We ran r²SCAN on MoNbAgO6 (P2_1) and found that its average volume per atom is 12.8 Å3/atom. When inverse spinel Ga2MgO4 (Imma) is calculated with r²SCAN, the average volume per atom is 10.1 Å3/atom. We ran r²SCAN on Be4Na2O5 (Cm) and found that its average volume per atom is 9.8 Å3/atom. We ran r²SCAN on CdZn3S4 (P-43m) and found that its average volume per atom is 20.9 Å3/atom. When PdLiH (P4/mmm) is calculated with r²SCAN, the average volume per atom is 10.1 Å3/atom. When Sn2LuCsO6 (Cmcm) is calculated with r²SCAN, the average volume per atom is 19.7 Å3/atom. We ran r²SCAN on ordered CaHf0.5Zr0.5N2 (R-3m) and found that its average volume per atom is 13.1 Å3/atom. We ran PBEsol on KNb3S6 (P21/m) and found that its average volume per atom is 23.3 Å3/atom. We ran r²SCAN on Sr2NaSbO (P4/mmm) and found that its average volume per atom is 24.6 Å3/atom. We ran r2SCAN+D4 on GaF2 (Pc) and found that its average volume per atom is 14.6 Å3/atom. When Sn5Sb4Te3 (P3m1) is calculated with rev-vdW-DF2, the average volume per atom is 30.6 Å3/atom. We ran r²SCAN on AlCa (P2_1/m) and found that its average volume per atom is 27.0 Å3/atom.